Calculated properties

Compound & System & Functional & Remark & Result \\
\hline
Se vacancy near the amorphous Al$_{2}$O$_{3}$/monolayer WSe$_{2}$ interface & depth 1.6 Å in the WSe$_{2}$ monolayer from interface 1, 3 W neighbours & HISS & one site in one model; includes a wider rearrangement of the stack; the same calculation in HSE06 missed its lab check & E$_{t}$ − E$_{V}$ (0/-1, ML WSe$_{2}$) 1.16 eV \\
interstitial O near the interface of amorphous HfO2 on monolayer WSe2 & 6.8 Å into the amorphous HfO2 from interface 2, bonded to 2 Hf + 1 O at charge 0, bonded to 3 Hf at charge -2 & HSE06+D3(BJ) & one site in one model; one charge is only metastable; its depth differs with its charge; this method missed its lab check & E$_{t}$ − E$_{V}$ (0/-2, ML WSe$_{2}$) -0.25 eV; ε(0/-2) below the CBM of monolayer WSe$_{2}$ 2.00 eV; thermodynamic charge-state transition energy (0/-2) measured from the valence band top of amorphous HfO$_{2}$ 2.06 eV; trap level (0/-2) below E$_{C}$ of a-HfO$_{2}$ 3.49 eV \\